Computed values

## NbO(PO4) [Pna21], holes
HSE06 with spin–orbit coupling results
Seebeck coefficient at 900 K and a carrier concentration of 1e+18 cm⁻³: 790 uV/K
Seebeck coefficient at 900 K and a carrier concentration of 1e+19 cm⁻³: 592 uV/K
Seebeck coefficient at 900 K and a carrier concentration of 1e+20 cm⁻³: 393 uV/K
Seebeck coefficient at 900 K and a carrier concentration of 1e+21 cm⁻³: 196 uV/K

## Al2GeO5 [Pnnm], holes
HSE06 with spin–orbit coupling results
Seebeck coefficient at 900 K and a carrier concentration of 1e+18 cm⁻³: 784 uV/K
Seebeck coefficient at 900 K and a carrier concentration of 1e+19 cm⁻³: 586 uV/K
Seebeck coefficient at 900 K and a carrier concentration of 1e+20 cm⁻³: 388 uV/K
Seebeck coefficient at 900 K and a carrier concentration of 1e+21 cm⁻³: 191 uV/K

## Ag3F8P [C222], hole carriers
HSE06 with spin–orbit coupling results
remark: The holes are so heavy that they may hop rather than move in bands, which the calculation assumes
Seebeck coefficient at 900 K and a carrier concentration of 1e+18 cm⁻³: 838 uV/K
Seebeck coefficient at 900 K and a carrier concentration of 1e+19 cm⁻³: 640 uV/K
Seebeck coefficient at 900 K and a carrier concentration of 1e+20 cm⁻³: 441 uV/K
Seebeck coefficient at 900 K and a carrier concentration of 1e+21 cm⁻³: 241 uV/K

## NH4VO2(SO4)·3H2O [P21], holes
r2SCAN with spin–orbit coupling results
remark: The holes are so heavy that they may hop rather than move in bands, which the calculation assumes
Seebeck coefficient at 900 K and a carrier concentration of 1e+18 cm⁻³: 873 uV/K
Seebeck coefficient at 900 K and a carrier concentration of 1e+19 cm⁻³: 675 uV/K
Seebeck coefficient at 900 K and a carrier concentration of 1e+20 cm⁻³: 476 uV/K
Seebeck coefficient at 900 K and a carrier concentration of 1e+21 cm⁻³: 278 uV/K

## Zn3V2O8 [Cmce], holes
r2SCAN with spin–orbit coupling results
Seebeck coefficient at 900 K and a carrier concentration of 1e+18 cm⁻³: 789 uV/K
Seebeck coefficient at 900 K and a carrier concentration of 1e+19 cm⁻³: 591 uV/K
Seebeck coefficient at 900 K and a carrier concentration of 1e+20 cm⁻³: 394 uV/K
Seebeck coefficient at 900 K and a carrier concentration of 1e+21 cm⁻³: 208 uV/K

## BaCuS3Sc [Cmcm], n-type carriers
HSE06 with spin–orbit coupling results
Seebeck coefficient at 900 K and a carrier concentration of 1e+18 cm⁻³: -590 uV/K
Seebeck coefficient at 900 K and a carrier concentration of 1e+19 cm⁻³: -393 uV/K
Seebeck coefficient at 900 K and a carrier concentration of 1e+20 cm⁻³: -204 uV/K
Seebeck coefficient at 900 K and a carrier concentration of 1e+21 cm⁻³: -67 uV/K

## CaCl2-type CaBr2 [Pnnm], holes
HSE06 with spin–orbit coupling results
Seebeck coefficient at 900 K and a carrier concentration of 1e+18 cm⁻³: 749 uV/K
Seebeck coefficient at 900 K and a carrier concentration of 1e+19 cm⁻³: 551 uV/K
Seebeck coefficient at 900 K and a carrier concentration of 1e+20 cm⁻³: 359 uV/K
Seebeck coefficient at 900 K and a carrier concentration of 1e+21 cm⁻³: 196 uV/K

## Ba2BiCa2OSb [I4mm], n-type carriers
HSE06 with spin–orbit coupling results
Seebeck coefficient at 900 K and a carrier concentration of 1e+18 cm⁻³: -83 uV/K
Seebeck coefficient at 900 K and a carrier concentration of 1e+19 cm⁻³: -243 uV/K
Seebeck coefficient at 900 K and a carrier concentration of 1e+20 cm⁻³: -117 uV/K

## hexagonal zinc(II) sulfide, n-type carriers
r2SCAN with spin–orbit coupling results
Seebeck coefficient at 900 K and a carrier concentration of 1e+18 cm⁻³: -434 uV/K
Seebeck coefficient at 900 K and a carrier concentration of 1e+19 cm⁻³: -241 uV/K
Seebeck coefficient at 900 K and a carrier concentration of 1e+20 cm⁻³: -89 uV/K

## B2O9S2 [C2], hole carriers
HSE06 with spin–orbit coupling results
Seebeck coefficient at 900 K and a carrier concentration of 1e+18 cm⁻³: 843 uV/K
Seebeck coefficient at 900 K and a carrier concentration of 1e+19 cm⁻³: 644 uV/K
Seebeck coefficient at 900 K and a carrier concentration of 1e+20 cm⁻³: 446 uV/K
Seebeck coefficient at 900 K and a carrier concentration of 1e+21 cm⁻³: 250 uV/K

## CdGaSbSe [R3m], hole carriers
r2SCAN with spin–orbit coupling results
remark: The undoped crystal's own electrons and holes change the coefficient by 10 μV/K or more up to 10¹⁸ per cm³ at 600 K and up to 10¹⁸ at 900 K, and the second set's often at heavier doping and lower temperature too. Those values hang on the gap, and on giving electrons and holes the same relaxation time. r2SCAN usually makes a gap too narrow. HSE06 gives these bands a gap of 0.74 eV
Seebeck coefficient at 900 K and a carrier concentration of 1e+18 cm⁻³: 128 uV/K
Seebeck coefficient at 900 K and a carrier concentration of 1e+19 cm⁻³: 316 uV/K
Seebeck coefficient at 900 K and a carrier concentration of 1e+20 cm⁻³: 168 uV/K

## CaUO4 [R-3m], electrons
HSE06 with spin–orbit coupling results
remark: The electrons are so heavy that they may hop rather than move in bands, which the calculation assumes
Seebeck coefficient at 900 K and a carrier concentration of 1e+18 cm⁻³: -876 uV/K
Seebeck coefficient at 900 K and a carrier concentration of 1e+19 cm⁻³: -678 uV/K
Seebeck coefficient at 900 K and a carrier concentration of 1e+20 cm⁻³: -479 uV/K
Seebeck coefficient at 900 K and a carrier concentration of 1e+21 cm⁻³: -280 uV/K

## antimony tritelluride [P-3m1], hole carriers
r2SCAN with spin–orbit coupling results
remark: The undoped crystal's own electrons and holes change the coefficient by 10 μV/K or more up to 10¹⁸ per cm³ at 300 K, up to 10¹⁹ at 600 K and up to 10²⁰ at 900 K, and the second set's often at heavier doping and lower temperature too. Those values hang on the gap, and on giving electrons and holes the same relaxation time. r2SCAN usually makes a gap too narrow. HSE06 gives these bands a gap of 0.16 eV
Seebeck coefficient at 900 K and a carrier concentration of 1e+18 cm⁻³: 8 uV/K
Seebeck coefficient at 900 K and a carrier concentration of 1e+19 cm⁻³: 66 uV/K
Seebeck coefficient at 900 K and a carrier concentration of 1e+20 cm⁻³: 220 uV/K
Seebeck coefficient at 900 K and a carrier concentration of 1e+21 cm⁻³: 120 uV/K

## alpha-B [R-3m], electrons
r2SCAN with spin–orbit coupling results
Seebeck coefficient at 900 K and a carrier concentration of 1e+18 cm⁻³: -790 uV/K
Seebeck coefficient at 900 K and a carrier concentration of 1e+19 cm⁻³: -592 uV/K
Seebeck coefficient at 900 K and a carrier concentration of 1e+20 cm⁻³: -394 uV/K
Seebeck coefficient at 900 K and a carrier concentration of 1e+21 cm⁻³: -204 uV/K

## BBa3N3 [P4/mmm], n-type carriers
HSE06 with spin–orbit coupling results
Seebeck coefficient at 900 K and a carrier concentration of 1e+18 cm⁻³: -568 uV/K
Seebeck coefficient at 900 K and a carrier concentration of 1e+19 cm⁻³: -373 uV/K
Seebeck coefficient at 900 K and a carrier concentration of 1e+20 cm⁻³: -193 uV/K
Seebeck coefficient at 900 K and a carrier concentration of 1e+21 cm⁻³: -106 uV/K

## NaSi3BO8 [P-1], holes
HSE06 with spin–orbit coupling results
remark: The holes are so heavy that they may hop rather than move in bands, which the calculation assumes
Seebeck coefficient at 900 K and a carrier concentration of 1e+18 cm⁻³: 843 uV/K
Seebeck coefficient at 900 K and a carrier concentration of 1e+19 cm⁻³: 645 uV/K
Seebeck coefficient at 900 K and a carrier concentration of 1e+20 cm⁻³: 447 uV/K
Seebeck coefficient at 900 K and a carrier concentration of 1e+21 cm⁻³: 251 uV/K